crystal & symmetry & method & calculated VBM–CBM gap [eV] \\
\hline
K₂SrCd₂Te₄ & C2/m, No. 12 & mBJ & 2.31 \\